DFT results

1. UO2Br2 (I4/mmm, tetragonal), temperature: 600, doping: 20: r²SCAN n-type conductivity mass at 600 K and a doping level of 10²⁰ cm⁻³ 7.55 m0, Fermi surface complexity factor at 600 K for an electron concentration of 10²⁰ cm⁻³ 0.3, doping-optimised n-type power factor along the most favourable axis at 600 K for a 10 fs scattering time 12.8 μW/(cm K²), inertial (conductivity) effective mass at 600 K with 10²⁰ holes/cm³ 1.41 m0, Nv*K* for holes (p = 10²⁰ cm⁻³, T = 600 K) 0.8, maximum p-type power factor along the best axis at 600 K (τ = 10 fs) 15.4 μW/(cm K²)
2. RbLiCd2Bi2 (P-3m1, trigonal), temperature: 600, doping: 20: r2SCAN with spin-orbit coupling n-type conductivity mass at 600 K and a doping level of 10²⁰ cm⁻³ 0.21 m0, inertial (conductivity) effective mass at 600 K with 10²⁰ holes/cm³ 0.37 m0, power factor S²σ at optimal hole doping at 600 K for a relaxation time of 10 fs 18.6 μW/(cm K²), maximum p-type power factor along the best axis at 600 K (τ = 10 fs) 24.1 μW/(cm K²)
3. Sc2CCl2 (R-3m, rhombohedral), temperature: 600, doping: 20: r²SCAN n-type conductivity mass at 600 K and a doping level of 10²⁰ cm⁻³ 0.70 m0, Fermi surface complexity factor at 600 K for an electron concentration of 10²⁰ cm⁻³ 5.8, doping-optimised n-type power factor along the most favourable axis at 600 K for a 10 fs scattering time 74.4 μW/(cm K²), inertial (conductivity) effective mass at 600 K with 10²⁰ holes/cm³ 2.19 m0, Nv*K* for holes (p = 10²⁰ cm⁻³, T = 600 K) 1.8, maximum p-type power factor along the best axis at 600 K (τ = 10 fs) 44.3 μW/(cm K²)
4. SnS2 (R-3m, rhombohedral), temperature: 600, doping: 20: r²SCAN n-type conductivity mass at 600 K and a doping level of 10²⁰ cm⁻³ 0.44 m0, Fermi surface complexity factor at 600 K for an electron concentration of 10²⁰ cm⁻³ 3.3, doping-optimised n-type power factor along the most favourable axis at 600 K for a 10 fs scattering time 30.9 μW/(cm K²), inertial (conductivity) effective mass at 600 K with 10²⁰ holes/cm³ 1.06 m0, Nv*K* for holes (p = 10²⁰ cm⁻³, T = 600 K) 10.2, maximum p-type power factor along the best axis at 600 K (τ = 10 fs) 166.3 μW/(cm K²)
5. AlSnTe (R-3m), temperature: 600, doping: 20: r²SCAN n-type conductivity mass at 600 K and a doping level of 10²⁰ cm⁻³ 0.33 m0, Fermi surface complexity factor at 600 K for an electron concentration of 10²⁰ cm⁻³ 6.1, doping-optimised n-type power factor along the most favourable axis at 600 K for a 10 fs scattering time 49.3 μW/(cm K²), inertial (conductivity) effective mass at 600 K with 10²⁰ holes/cm³ 0.39 m0, Nv*K* for holes (p = 10²⁰ cm⁻³, T = 600 K) 0.6